Calculated properties

Calculations on mobile holes (h⁺) in Rb2BaMo2O8 in R-3m with r2SCAN with spin–orbit coupling (remark: The holes are so heavy that they may hop rather than move in bands, which the calculation assumes) yield a thermoelectric power (TEP) at 900 K with doping of 1e+18 per cubic centimetre of 885 μV/K, a thermoelectric power (TEP) at 900 K with doping of 1e+19 per cubic centimetre of 686 μV/K, a thermoelectric power (TEP) at 900 K with doping of 1e+20 per cubic centimetre of 488 μV/K and a thermoelectric power (TEP) at 900 K with doping of 1e+21 per cubic centimetre of 291 μV/K.
With r2SCAN with spin–orbit coupling, we obtain for n-type carriers in Mg2Ir5AlB2 in P4/mbm (remark: The undoped crystal's own electrons and holes change the coefficient by 10 μV/K or more up to 10²¹ per cm³ at 300 K, up to 10²¹ at 600 K and up to 10²¹ at 900 K, and the second set's often at heavier doping and lower temperature too. Those values, of which some even have their sign reversed, hang on the overlap, and on giving electrons and holes the same relaxation time. r2SCAN can close a real gap) a thermoelectric power (TEP) at 900 K with doping of 1e+18 per cubic centimetre of 12 μV/K, a thermoelectric power (TEP) at 900 K with doping of 1e+19 per cubic centimetre of 12 μV/K, a thermoelectric power (TEP) at 900 K with doping of 1e+20 per cubic centimetre of 12 μV/K and a thermoelectric power (TEP) at 900 K with doping of 1e+21 per cubic centimetre of 13 μV/K.
With HSE06 with spin–orbit coupling, we obtain for mobile holes (h⁺) in aeschynite-type CaTa2O6 (remark: The holes are so heavy that they may hop rather than move in bands, which the calculation assumes) a thermoelectric power (TEP) at 900 K with doping of 1e+18 per cubic centimetre of 899 μV/K, a thermoelectric power (TEP) at 900 K with doping of 1e+19 per cubic centimetre of 701 μV/K, a thermoelectric power (TEP) at 900 K with doping of 1e+20 per cubic centimetre of 503 μV/K and a thermoelectric power (TEP) at 900 K with doping of 1e+21 per cubic centimetre of 307 μV/K.
With HSE06 with spin–orbit coupling, we obtain for electrons in Li2ZnGeO4 in Pmn21 a thermoelectric power (TEP) at 900 K with doping of 1e+18 per cubic centimetre of -521 μV/K, a thermoelectric power (TEP) at 900 K with doping of 1e+19 per cubic centimetre of -324 μV/K and a thermoelectric power (TEP) at 900 K with doping of 1e+20 per cubic centimetre of -145 μV/K.
With r2SCAN with spin–orbit coupling, we obtain for n-type carriers in K3Ta(O2)4 in I-42m a thermoelectric power (TEP) at 900 K with doping of 1e+18 per cubic centimetre of -783 μV/K, a thermoelectric power (TEP) at 900 K with doping of 1e+19 per cubic centimetre of -585 μV/K, a thermoelectric power (TEP) at 900 K with doping of 1e+20 per cubic centimetre of -388 μV/K and a thermoelectric power (TEP) at 900 K with doping of 1e+21 per cubic centimetre of -198 μV/K.
With r2SCAN with spin–orbit coupling, we obtain for n-type carriers in UTiNb2O10 in Fddd (remark: The electrons are so heavy that they may hop rather than move in bands, which the calculation assumes) a thermoelectric power (TEP) at 900 K with doping of 1e+18 per cubic centimetre of -842 μV/K, a thermoelectric power (TEP) at 900 K with doping of 1e+19 per cubic centimetre of -644 μV/K, a thermoelectric power (TEP) at 900 K with doping of 1e+20 per cubic centimetre of -445 μV/K and a thermoelectric power (TEP) at 900 K with doping of 1e+21 per cubic centimetre of -243 μV/K.
Calculations on electrons in Mg2Ge2As3P in C2 with r2SCAN with spin–orbit coupling yield a thermoelectric power (TEP) at 900 K with doping of 1e+18 per cubic centimetre of -715 μV/K, a thermoelectric power (TEP) at 900 K with doping of 1e+19 per cubic centimetre of -518 μV/K, a thermoelectric power (TEP) at 900 K with doping of 1e+20 per cubic centimetre of -326 μV/K and a thermoelectric power (TEP) at 900 K with doping of 1e+21 per cubic centimetre of -154 μV/K.
With r2SCAN with spin–orbit coupling, we obtain for electrons in delafossite AgInO2 in R-3m (remark: The undoped crystal's own electrons and holes change the coefficient by 10 μV/K or more up to 10¹⁹ per cm³ at 900 K, and the second set's often at heavier doping and lower temperature too. Those values hang on the gap, and on giving electrons and holes the same relaxation time. r2SCAN usually makes a gap too narrow. HSE06 gives these bands a gap of 1.61 eV) a thermoelectric power (TEP) at 900 K with doping of 1e+18 per cubic centimetre of -248 μV/K, a thermoelectric power (TEP) at 900 K with doping of 1e+19 per cubic centimetre of -283 μV/K and a thermoelectric power (TEP) at 900 K with doping of 1e+20 per cubic centimetre of -126 μV/K.